[DFT (LDA)] Cs2Cd2AsBi (space group P4mm): second-order elastic constant C33 = 39.93 GPa, second-order elastic constant C44 = 7.76 GPa, ν_H = 0.286, isotropic aggregate V_P = 2.596 km s⁻¹, transverse acoustic velocity v_T in polycrystalline form = 1.421 km s⁻¹, Θ_D (elastic) = 149.4 K
[DFT-r2SCAN] rhombohedral InGa₂BP₄ (space group R3m): second-order elastic constant C33 = 215.1 GPa, second-order elastic constant C44 = 46.94 GPa, ν_H = 0.258, estimated Vickers hardness (empirical correlation) = 7.743 GPa, isotropic aggregate V_P = 6.146 km s⁻¹, transverse acoustic velocity v_T in polycrystalline form = 3.510 km s⁻¹
[DFT-r2SCAN] rhombohedral Ta₃Ru₄Zn (space group R3̄m), using the V₃Ru₄Zn cell parameters: second-order elastic constant C33 = 695.9 GPa, second-order elastic constant C44 = 156.0 GPa, ν_H = 0.330, isotropic aggregate V_P = 6.492 km s⁻¹, transverse acoustic velocity v_T in polycrystalline form = 3.268 km s⁻¹, Θ_D (elastic) = 460.9 K
[DFT-PBEsol] hexagonal Ti₃Co₂Al₃ (space group P6̄2m): second-order elastic constant C33 = 221.1 GPa, second-order elastic constant C44 = 85.29 GPa, ν_H = 0.272, isotropic aggregate V_P = 7.141 km s⁻¹, transverse acoustic velocity v_T in polycrystalline form = 3.999 km s⁻¹, Θ_D (elastic) = 546.2 K
[DFT-HSE06] tetragonal SrCo₂SiGe (space group I4mm) (remark: doubtful: a missing or small moment may come from starting with too little spin, or none): second-order elastic constant C33 = 84.89 GPa, second-order elastic constant C44 = 77.43 GPa
[DFT-r2SCAN] Ti3Pt12Cu (space group P4/mmm), on the lattice of Mn3Pt12Cu: second-order elastic constant C33 = 361.2 GPa, second-order elastic constant C44 = 128.4 GPa, ν_H = 0.321, isotropic aggregate V_P = 4.745 km s⁻¹, transverse acoustic velocity v_T in polycrystalline form = 2.438 km s⁻¹, Θ_D (elastic) = 331.1 K
[DFT-HSE06] ZrTiNi2Si2 (space group P-4m2), on the lattice of ZrTiPt2Si2: second-order elastic constant C33 = 148.3 GPa, second-order elastic constant C44 = 68.90 GPa, ν_H = 0.166, isotropic aggregate V_P = 5.723 km s⁻¹, transverse acoustic velocity v_T in polycrystalline form = 3.621 km s⁻¹, Θ_D (elastic) = 455.0 K
[DFT-HSE06] tetragonal CaOsCoC₂ (space group I4̄m2): second-order elastic constant C33 = 184.4 GPa, second-order elastic constant C44 = 5.77 GPa, ν_H = 0.345
[DFT-HSE06] rhombohedral BiOF (space group R3̄m): second-order elastic constant C33 = 68.02 GPa, second-order elastic constant C44 = 28.61 GPa, ν_H = 0.269, isotropic aggregate V_P = 3.499 km s⁻¹, transverse acoustic velocity v_T in polycrystalline form = 1.966 km s⁻¹, Θ_D (elastic) = 260.5 K
[DFT-PBEsol] hexagonal CsRbLa₂O₄ (space group P6̄m2): second-order elastic constant C33 = 105.7 GPa, second-order elastic constant C44 = 17.32 GPa, ν_H = 0.305, isotropic aggregate V_P = 4.414 km s⁻¹, transverse acoustic velocity v_T in polycrystalline form = 2.336 km s⁻¹, Θ_D (elastic) = 287.0 K
[DFT-HSE06] Mg3Pt2Cd2 (space group R-3m), on the lattice of Mg3Pt2In2: second-order elastic constant C33 = 105.8 GPa, second-order elastic constant C44 = 19.82 GPa, ν_H = 0.392, isotropic aggregate V_P = 3.592 km s⁻¹, transverse acoustic velocity v_T in polycrystalline form = 1.514 km s⁻¹, Θ_D (elastic) = 190.5 K
[DFT-PBEsol] tetragonal Nb₄MnCrB₄ (space group P4/m): second-order elastic constant C33 = 491.7 GPa, second-order elastic constant C44 = 229.6 GPa, ν_H = 0.215, isotropic aggregate V_P = 8.351 km s⁻¹, transverse acoustic velocity v_T in polycrystalline form = 5.032 km s⁻¹, Θ_D (elastic) = 742.5 K
[DFT-r2SCAN] tetragonal FeIr₂Al₄ (space group I4/mmm): second-order elastic constant C33 = 345.9 GPa, second-order elastic constant C44 = 119.1 GPa, ν_H = 0.255, isotropic aggregate V_P = 6.125 km s⁻¹, transverse acoustic velocity v_T in polycrystalline form = 3.511 km s⁻¹, Θ_D (elastic) = 478.4 K
[DFT-r2SCAN] tetragonal BaInTe₂F (space group P4/mmm): second-order elastic constant C33 = 91.53 GPa, second-order elastic constant C44 = 19.30 GPa, ν_H = 0.299, isotropic aggregate V_P = 3.600 km s⁻¹, transverse acoustic velocity v_T in polycrystalline form = 1.929 km s⁻¹, Θ_D (elastic) = 206.0 K
[rVV10] tetragonal BaBi₄O₆Br₂ (space group I4/mmm): second-order elastic constant C33 = 41.93 GPa, second-order elastic constant C44 = 18.97 GPa, ν_H = 0.270
[DFT-r2SCAN] wurtzite CdS (space group P63mc): second-order elastic constant C33 = 94.50 GPa, second-order elastic constant C44 = 14.63 GPa, ν_H = 0.374, isotropic aggregate V_P = 4.212 km s⁻¹, transverse acoustic velocity v_T in polycrystalline form = 1.888 km s⁻¹, Θ_D (elastic) = 215.5 K [lab value: C33 93.8 GPa (wurtzite, 300 K), C44 15.04 GPa (wurtzite), Poisson's ratio 0.38 (hexagonal, polycrystal, 293 K), longitudinal speed of sound 4.24 km/s (wurtzite), transverse speed of sound 1.79 km/s, Debye temperature 219 K (wurtzite, 0 K)]